First-principles data

Sr₃Fe₂ZrO₉ in No. 164 by r2SCAN meta-GGA -> Curie temperature (Tc) 376 K, mean-field estimate of the ordering temperature 709 K, Curie-Weiss temperature θCW 709 K, magnon bandwidth 200 meV
MnCuAuZn in F-43m by r2SCAN meta-GGA (remark: metallic, and in good metals electrons carry most of the heat) -> Pugh ratio (K/G) 5.70, longitudinal speed of sound 3.77 km s⁻¹, transverse speed of sound 1.42 km s⁻¹, Debye velocity 1.61 km s⁻¹, ΘD 197 K, glass limit of κ_lat 0.62 W/(m·K)
LiBaGdS₃ in No. 63 by r2SCAN meta-GGA -> formation energy per atom -2.23 eV per atom
TbAc2InO6 in P21/c by r²SCAN shifted to the HSE06 gap -> RI (long-wavelength limit) 2.00, electronic part of the relative permittivity (εel) 4.01, refractive index at a wavelength of 589 nm 2.04, long-wavelength refractive-index anisotropy 0.026, birefringence (λ = 589 nm) 0.028, Abbe no. 42
MnPt₂Au₆ in No. 12 by r2SCAN meta-GGA -> Vzz(Mn) 1.85 ×10²¹ V/m², asymmetry parameter η of the Mn EFG tensor 0.31, magnitude of e²qQ/h at the Mn site 14.7 MHz, max. NQR freq. (Mn) 4.34 MHz
AlSiO₃ in No. 162 by r2SCAN meta-GGA -> ⟨V_Bader⟩(Al) 3.1 Å³, ⟨V_Bader⟩(Si) 7.5 Å³, ⟨V_Bader⟩(O) 14.3 Å³
ordered Li₂Ge₀.₅Si₀.₅VO₅ in No. 115 by r²SCAN+U -> Vzz(Si) 0.23 ×10²¹ V/m², asymmetry parameter η of the Si EFG tensor 0.01
Mg₂AgGa₇ in No. 115 by r2SCAN meta-GGA -> unscreened free-electron (Drude) plasma energy 5.97 eV, lowest bare plasma energy over all polarisations 3.83 eV, first (lowest) plasmon energy 13.54 eV, −ε1/ε2 at 633 nm 0.28, absorptance averaged over the solar spectrum in the opaque limit 29 %, T_vis of a 10 nm film 11 %